Simulation summary

r2SCAN-D4//ωB97X-D3(BJ) gives the reactant complex (RC) of the oxidative addition Ru(CO)₃(g) + CH₄(g) → RuH(CH₃)(CO)₃(g) (spin singlet) (remark: not checked against measurements) an enthalpy relative to the separated reactants at 298 K of -53.3 kJ/mol.

PBEsol on r2SCAN geometries predicts that W substituting for Al at the (112) antiphase boundary in cubic RuAl (ruthenium monoaluminide) (Pm3̄m) (R = 1/2[111̄], after in-plane sliding away from the ideal structure) (remark: not checked against measurements; may be too low, as whole planes slid) has an E_seg at the site nearest the fault plane, negative for binding of 0.397 eV and a segregation energy at the lowest-energy site near the fault (negative = bound) of 0.349 eV.

DFT (r2SCAN) gives an In atom (with a share of the trapped electrons; neighbours O at 2.12, 2.16, 2.21, 2.35 and 2.63 Å; nearest metal In at 3.11 Å; 2.0 Å from the defect) at an O vacancy (charge 0; the missing O was bonded to 4 In; nearest metals In at 2.0 Å, In at 2.0 Å, In at 2.4 Å, In at 2.7 Å and In at 4.0 Å) in amorphous In2O3 (remark: such values missed their lab check, which had only other elements; a learned potential made the glass; it may ionize in a larger cell) a C_Q (e²qQ/h) of ¹¹⁵In of -162 MHz and an asymmetry parameter η of the electric field gradient tensor of 0.45.

RPBE//rev-vdW-DF2 predicts that H2 adsorbed on Si-terminated TiSi(210) (axes b < c < a) (remark: the same calculation in rev-vdW-DF2 missed its lab check) has an adsorption energy (negative values indicate binding) of -0.17 eV.

RPBE predicts that Rh(111) with a top layer of composition Rh0.75Ta0.25 (remark: the added element's arrangement is assumed) has a vacuum work function of 4.84 eV.

PBEsol on r2SCAN geometries gives Ca_Ga at the (111) intrinsic stacking fault in cubic GaSb (gallium(III) antimonide) (F4̄3m) (net charge -1 e) (remark: not checked against measurements) a dopant segregation energy at the site closest to the fault plane, taken from the side of the polar fault with the lower dopant energy, negative values meaning segregation is favored of -0.139 eV.

DD-r2SCAN gives a complex of a substitutional Sn impurity at the Ga site and a native O interstitial in monoclinic InGaZnO₄ (indium gallium zinc oxide) (P2/m) (ordered cation arrangement, most stable geometry at each charge q) (remark: not checked against measurements) a lowest of the three principal elastic dipole components, charge -1, Fermi level pinned to the VBM (positive = lattice dilation) of 15.2 eV, a middle of the three eigenvalues of the elastic dipole P, charge state q = -1, Fermi level pinned at the VBM, P > 0 for expansion of 23.8 eV and a largest principal value of the elastic dipole tensor in charge state -1 with the Fermi level at the VBM (positive for lattice expansion) of 25.8 eV.

r2SCAN+rVV10 gives one H2 molecule in amorphous SiO2 with one OH group to six Si (modelled as Si36O75H6) (at one cell's lowest site, centred 2.94 Å from the nearest atom of the undisturbed glass, closest contact H to O 2.71 Å) (remark: not checked against measurements; the glass is a bond-switching model) an incorporation energy relative to the isolated gas species (negative if bound) of -0.12 eV and a zero-point vibrational energy (ZPVE) correction to the solution energy of 0.05 eV.